compound	symmetry	system	theory	result
N4Si2Ti	R-3, no. 148	-	r2SCAN	formation energy per atom -1.32 eV/atom
full-Heusler Pd2SnTi	-	(110)-oriented surface	r2SCAN	work function φ 4.43 eV
phosphorus dioxide fluoride	P212121, no. 19	-	r²SCAN+rVV10	K0 25 GPa
Nd2Pd3Sb4	P4/nmm	-	r²SCAN+rVV10	average volume per atom 23.2 A^3/atom
lithium vanadium selenide (LiV3Se4)	P-43m, no. 215	-	r2SCAN	density 4.17 g/cc; energy relative to competing phases 252 meV atom⁻¹; E_coh 4.08 eV/atom; electronic density of states at the Fermi level N(EF) 0.25 per eV per atom
intermetallic FeCo2Pd3	Cmmm, no. 65	-	r2SCAN	average volume per atom 13.4 A^3/atom
cobalt iridium telluride (CoIr2Te4)	Fd-3m, no. 227	-	HSE06	theoretical direct gap Eg^dir 1.19 eV; density 9.09 g/cc; energy relative to competing phases -13 meV atom⁻¹
MoAl4C3	P63/mmc	-	r2SCAN	density 3.73 g/cc; energy relative to competing phases 283 meV atom⁻¹; E_coh 5.31 eV/atom; electronic density of states at the Fermi level N(EF) 0.38 per eV per atom
YMnO2(BO3)	P3	-	r²SCAN+U	magnetic moment 0.00 μ_B/atom
Na2CuNiF6	P21/c	-	r2SCAN	density 4.13 g/cc; energy relative to competing phases 4 meV atom⁻¹; E_coh 4.03 eV/atom
thallium tin tantalum oxide (Tl2Sn2TaO5)	Cmmm, no. 65	-	r2SCAN	average volume per atom 21.0 A^3/atom
Ca3Pb2Sn4	Cmmm	-	r²SCAN+rVV10	average volume per atom 27.5 A^3/atom